BaAg3Al5 (space group Cmcm) by r²SCAN → calculated band gap 0.0 eV
ScCrAsO₆ (space group P4₂nm) by r2SCAN+U → mean Bader charge (Sc) 2.14 e, mean Bader charge (Cr) 2.10 e, mean Bader charge (As) 2.90 e, mean Bader charge (O) -1.19 e
Zn₃BeO₄ (space group Pmn2₁) by r²SCAN → bulk modulus 166 GPa
Pt₈Ge₂B (space group C2/m) by r²SCAN → reflectance (450 nm) 51 %, reflectance (550 nm) 53 %, reflectance (633 nm) 58 %, reflectance (650 nm) 58 %
La₂NiCuSi₄ (space group Amm2) by r²SCAN (remark: metallic, and in good metals electrons carry most of the heat) → bulk over shear modulus 1.55, longitudinal sound speed 5.86 km/s, transverse sound speed 3.45 km/s, mean sound speed 3.83 km/s, Debye temperature 432 K, minimum lattice thermal conductivity 1.0 W/(m K)
CaRh₂In₅ (space group Immm) by r²SCAN → wavelength (dip in reflectance) 410 nm, reflectance (dip in reflectance) 43 %
B-phase vanadium(IV) oxide by r2SCAN+U → mean Bader charge (V) 2.20 e, mean Bader charge (O) -1.10 e
HfTiFe₄ (space group P3̄m1) by r²SCAN → mean Bader basin volume (Hf) 14.2 Å³, mean Bader basin volume (Ti) 11.2 Å³, mean Bader basin volume (Fe) 14.5 Å³
CsMnSbSe₃ (space group Cmc2₁) by r2SCAN+rVV10 → energy above hull 39 meV/atom, cohesive energy 3.38 eV/atom, density 4.94 g/cm³, formation energy with spin-orbit coupling -0.847 eV/atom
AgW₃O₉F (space group Cc) by r²SCAN → gap slope with pressure -40.7 meV/GPa, calculated gap slope with log volume 4.68 eV, calculated least direct gap slope with log volume 4.61 eV, hydrostatic bulk modulus 115 GPa
Sc2MgPd2Zn2 (space group C2/m) by r²SCAN → electrons per atom (filled shells, Sc 3d) 1.9, band centre from the Fermi level (filled shells, Sc 3d) -1.90 eV, electrons per atom (filled shells, Pd 4d) 9.4, band centre from the Fermi level (filled shells, Pd 4d) -3.59 eV, electrons per atom (filled shells, Zn 3d) 10, band centre from the Fermi level (filled shells, Zn 3d) -7.38 eV
KNa2GaO3 (space group Pnma) by r²SCAN → shear modulus 37.4 GPa, Young's modulus 93.7 GPa, Poisson ratio 0.25, density 3.34 g/cm³, hydrostatic bulk modulus 62.5 GPa, universal anisotropy index 0.07
SrFe₃Cr₉O₁₉ (space group P6₃/mmc) by r2SCAN+U → other spins edge below the valence band top 1.36 eV, other spins edge above the conduction band bottom 1.69 eV
Li₂CePuF₈ (space group I4̄) by r2SCAN+U → energy above hull 40 meV/atom, density 5.71 g/cm³
Tl2CeCl6 (space group P21/c) by HSE → calculated least direct gap 2.58 eV, calculated band gap with spin-orbit coupling 2.45 eV, calculated least direct gap with spin-orbit coupling 2.45 eV
Sr2Ir3As4 (space group Fmmm) by r²SCAN → absorption of a small sphere in water (400 to 700 nm) 8.6 μm²/μm³, absorption of a small sphere in water (700 to 1350 nm) 3.2 μm²/μm³